Computed values

SrGaSiH (P3m1), +2.4% biaxial strain in the (10-10) plane, other dimensions held / r²SCAN / lowest Γ-point phonon frequency excluding acoustic modes (imaginary reported as negative): 115.0 cm^-1